Simulation summary

amorphous-phase InGaZnO4, O atom (neighbours Ga at 1.86 Å (which has 4 O), In at 2.09 Å (5 O), In at 2.14 Å (6 O)), pristine structure from quench run 8, 1 eV line broadening, absolute energy scale set by the measured peak of ZnO by LAK with a full core hole on r²SCAN geometries (remark: not checked against measurements; a learned potential made the glass) -> σ_peak (O K-edge absorption, 1st of 4 peaks) 0.75 Mb, X-ray absorption cross-section σ at the 2nd of 4 O K-edge peaks 1.10 Mb, O K-edge NEXAFS cross section at the 3rd of 4 maxima 0.53 Mb, O K-edge XAS peak cross-section (peak 4 of 4) 0.38 Mb
Ti-doped polar orthorhombic HfO2 (Pca2₁) with Ti on 6.25% of cation sites, biaxially strained (-2%) (001) film, single Hf30Ti2O64 SQS, coherent polarization reversal by exchange of the polar and nonpolar spacer layers by DFT-r2SCAN (remark: not checked against measurements) -> ferroelectric switching barrier 89.0 meV per formula unit, ΔE(reversed − initial), same dopant site occupancy 0.0 meV per formula unit, ½ΔP on switching, c-axis component 59.4 μC/cm2
non-crystalline Al2O3 with 7.2 surface OH groups per square nanometer, reaction OH* + Hacac → acac* + H2O (Hacac = acetylacetone (enol)), supercell area 1.11 nm², p_gas = 10 Pa by transition-state theory on optB88-vdW//r²SCAN+rVV10 (remark: not checked against measurements; one patch of a glass that a learned potential made; other bonds change too; the slab has a lower form) -> EA (Arrhenius) for volatile product desorption at 250 °C 0.72 eV, log10(k_des/s⁻¹) of the gaseous product at 250 °C 9.6
a 4-atom Al cluster on Ti(0001), lowest flat-lying form by DFT-PBEsol (remark: the program warned about an electronic state; the slab's magnetism may be an artefact) -> smallest Al-Al separation within the cluster 2.69 Å, d_min to surface Ti 2.59 Å, net spin magnetization of the cluster by Hirshfeld partitioning 0.0 μ_B, adhesion energy of the cluster to the support, without cluster relaxation energy (positive = attractive) 10.84 eV